| crystal | symmetry | case | functional | remark | result |
|---|---|---|---|---|---|
| SiCl$_2$CH$_3$(ads) → CH$_3$(ads) + SiCl$_2$(ads) on Mo/Si-terminated t-MoSi$_2$(110) | - | - | harmonic transition-state theory on optB88-vdW//rev-vdW-DF2 | the same calculation in rev-vdW-DF2 missed its lab check on barriers | log10 of the forward rate constant in s⁻¹ at 200 °C -2.1; log10 of the forward rate constant in s⁻¹ at 300 °C 0.5; log10 of the forward rate constant in s⁻¹ at 400 °C 2.4; log10 of the reverse rate constant in s⁻¹ at 300 °C, per site at unit coverages 6.7 |
| SiH(CH$_3$)$_3$* → SiH(CH$_3$)$_2$* + CH$_3$* step on acac-precovered Ru(0001) (2.5 acac nm⁻²) | - | 1.59 nm² cell, acac: acetylacetonate | RPBE//rev-vdW-DF2 | the saddle has no imaginary mode on a rigid slab; DFT didn't follow the whole path; an earlier saddle may be higher | energy barrier for the surface reaction from the adsorbed initial state 1.94 eV |
| SiCl$_4$ on Si-terminated Mo$_3$Si(110) with 4.4 Cl atoms per nm² preadsorbed | - | cell cross-section 1.35 nm^2 | RPBE//rev-vdW-DF2 | the same calculation in rev-vdW-DF2 missed its lab check on clean surfaces | binding energy to the surface (negative if bound) 0.51 eV |
| wurtzite AlN | P63mc | Tc on Al's site, net spin 5 μB at charge -1 and 4 μB at charge -2 | DD-r²SCAN | such values missed their lab check | emission bandwidth at 0 K for hole capture by a center of charge -2 0.48 eV |